Simulation summary

| crystal | space group | case | method | remark | result |
|---|---|---|---|---|---|
| 4H-silicon carbide | P6₃mc | substitutional calcium impurity at the silicon site, at the k site of Si, total magnetic moment 1 μ_B for q = +1 and 2 μ_B for q = 0 | DD-r2SCAN | the spin is unsure; may be a broken-symmetry spin state; such values missed their lab check | reorganisation energy λ for q = +1, starting at the q = 0 equilibrium geometry 0.42 eV; dimensionless Huang–Rhys coupling constant S for the defect relaxing in charge state +1 from its charge 0 geometry 7.7; effective phonon frequency ħΩ for charge state +1 in the +1/0 configuration coordinate diagram 47 meV; reorganisation energy λ for q = 0, starting at the q = +1 equilibrium geometry 0.32 eV; dimensionless Huang–Rhys coupling constant S for the defect relaxing in charge state 0 from its charge +1 geometry 5.9; effective phonon frequency ħΩ for charge state 0 in the +1/0 configuration coordinate diagram 46 meV |
| atomic O adsorbed on α-cristobalite SiO2(101) with 4.9 Cl per nm² | - | coverage 0.61 per nm², reacted: OCl (with Cl from the surface, on Si) | HSE06-D3//r2SCAN+rVV10 | not checked against measurements; other products may be lower | adsorption energy of the reacted state relative to the gas-phase molecule (negative if exothermic) -2.55 eV |
| a free-standing (001) film of 12 cation layers cut from polar orthorhombic (Pca21) Hf0.5Zr0.5O2 | - | polar axis c, Hf and Zr in alternate planes, with 1 × (OH⁻ added on the positive face and H⁺ added on the negative face) per 26 Å² cell | r2SCAN+rVV10 | the same calculation in HSE06 missed its lab check; sensitive to the arrangement of H; the k-mesh can miss a band edge | bulk-based ionization potential (IP) of the positive polar face 7.04 eV; ionization energy from the bulk VBM at the negative polar surface 6.42 eV |
| clean molybdenum (110) surface | - | ordered monolayer of the alkyne C20H38 (R-C≡CH → RCC* + ½ H2, R = octadecyl) | rev-vdW-DF2 | this kind of calculation missed its lab check | molecular areal density of lowest energy per molecule (candidates 3.58, 4.09 and 4.77) 3.58 molecules/nm² |